First-principles data

Crystal & Symmetry & System & Functional & Average electron effective mass [mₑ] \\
\hline
Al₈As₇Sb & Pm & uniaxial strain ∥ [010]: +1.2% & TPSS & 0.30 \\